Computed values

copper magnesium manganese oxide CuMg₁₄MnO₁₆ (Pmmm); r²SCAN+U; average volume per atom: 9.4 Å^3/atom